| crystal | symmetry | theory | calculated lowest direct bandgap [eV] |
|---|---|---|---|
| FO4RbSe | P-1 | r²SCAN | 3.623 |